Simulation summary

the reaction cyclo[CH(O)CHCHCHCH]* → CHCHCHCHCHO* on Co(0001)
functional: RPBE//rev-vdW-DF2
remark: not checked against measurements
energy change of the surface reaction, each species adsorbed on its own: -0.14 eV

rutile TiO2 (P42/mnm), Al on Ti's site
functional: hybrid DFT (HSE06)
remark: this charge state isn't settled
nearest-neighbour Al–O distance, charge state +1: 1.81 Å
off-centre displacement of the Al atom at charge +1: 0.24 Å
nearest-neighbour Al–O distance, charge state -1: 1.92 Å
off-centre displacement of the Al atom at charge -1: 0.00 Å